compound  case  functional  remark  result
freestanding (001)-oriented monoclinic ZrO2 (P21/c) thin film with a thickness of 6 cation layers  after adsorption of 1 HF per 27 Å² on each of the two surfaces  r²SCAN+rVV10  not checked against measurements; sensitive to the arrangement of H; the k-mesh can miss a band edge  ionisation energy (mean of both faces) 7.86 eV; electron affinity (mean of both faces) 3.58 eV; computed band gap (counting any surface states) 4.27 eV
unsupported 4-cation-layer (010) slab cleaved from ferroelectric o-Hf0.5Zr0.5O2 (Pca21)  P along c, Hf and Zr ordered on alternate planes, F substituted for 2 O per 27 Å² on each face, 2 F per O removed  r²SCAN+rVV10  not checked against measurements; it may have no barrier to the lower form; only metastable; the k-mesh can miss a band edge  ionisation energy (face with the higher vacuum level) 9.86 eV; ionisation energy (face with the lower vacuum level) 7.76 eV; electron affinity (face with the higher vacuum level) 5.41 eV; electron affinity (face with the lower vacuum level) 3.32 eV; computed band gap (counting any surface states) 4.44 eV